{"compound": "carbon impurity at the CSL Σ5 (210)[001] symmetric tilt boundary in fcc copper", "system": "most stable interstitial site, one solute atom per 0.86 nm²", "method": "DFT (r2SCAN)", "remark": "this method missed its lab check", "E_seg vs. interstitial solute in bulk Cu (E_seg < 0: segregation favored) [eV]": -0.82}